Calculated properties

Q: What does PBEsol give for neutral fluorine at an interstitial site (F_i) in GeK3Se3 [C2/m] (simulation box of 28 atoms)?
A: The calculated widest DOS gap near the Fermi level EF is 1.529 eV and the calculated HOMO-LUMO energy gap ΔEHL is 0.168 eV.

Q: What does PBEsol give for Hg substituting for Al (site 2 of 3) in GaAl5P6 [R3] (1 in 20)?
A: The calculated widest DOS gap near the Fermi level EF is 1.552 eV and the calculated HOMO-LUMO energy gap ΔEHL is 0.000 eV.

Q: What does MACE-MPA-0 (machine-learned potential) give for FeNi2W [P4/mmm]?
A: The volume is 11.9 Å³ per atom.

Q: What does LDA give for the (0001) surface of Ni3Ge2 [R-3m] (12.2 Å film) (remark: doubtful: it includes the strain energy of another functional's geometry)?
A: The surface energy is 1.75 J/m².

Q: What does r2SCAN give for a neutral In-on-Al antisite (site 1 of 4) in InAl2Sb3 [Pm] (48-atom cell)?
A: The calculated widest DOS gap near the Fermi level EF is 1.200 eV and the calculated HOMO-LUMO energy gap ΔEHL is 1.200 eV.

Q: What does HISS give for BiSb2ScSe6 [Cm]?
A: The electron effective mass is 0.31 m_0.

Q: What does r2SCAN+rVV10 give for Co2Ir5RhZr8 [Cm]?
A: The heat of formation is -0.74 eV/atom.

Task: estimate the r2SCAN result for a neutral selenium vacancy defect (VSe) in CsHSe [R3m] (36-atom simulation cell, with respect to the elemental phases).
Answer: E_form 2.35 eV

Task: estimate the HISS result for a (110) slab of orthorhombic CMo2 (3.7 Å thin film).
Answer: density of states within about 0.2 eV of the Fermi energy 0.495 states/eV per atom

Task: estimate the optPBE-vdW result for the (11-20) surface of Fe2Co3Ni2 [R3m] (6.2 Å film).
Answer: net spin moment 1.72 μB per atom

Q: What does MACE-MPA-0 (machine-learned potential) give for B3Nb [C2/c]?
A: The G_VRH is 112.3 GPa, the Hill-averaged Young's modulus is 300.9 GPa and the Voigt-Reuss-Hill Poisson ratio ν_VRH is 0.340.

Task: estimate the HSE06 result for a neutral scandium vacancy defect (VSc) in a sheet of InS3Sc (simulation box of 20 atoms).
Answer: thickness between the outermost atoms 7.515 angstrom